DD-PBE0 on HSE06 geometries predicts that a Cr–Al defect pair (Cr(i)–Al(Si)) in diamond cubic Si (Fd-3m, No. 227) (charge 0, spin 5/2, about C3v symmetry, nucleus: Si with 4 Si at 2.32 to 2.41 Å and 1 Cr at 2.50 Å, 2.5 Å from the atom with the most spin, mean of 3 alike) has a Voronoi spin population of the atom of 0.100 electrons.